Simulation summary

* F diffusion along the Σ13 (31-40)[0001] symmetric tilt grain boundary in hcp Ru: RPBE (remark: the same calculation in r2SCAN missed its lab check) relative energy of substitutional F, referenced to the most stable F state there 0.00 eV, energy of the F–vacancy pair on the Ru lattice sites above the F ground-state configuration there 0.86 eV, relative energy of interstitial F, referenced to the most stable F state there 0.17 eV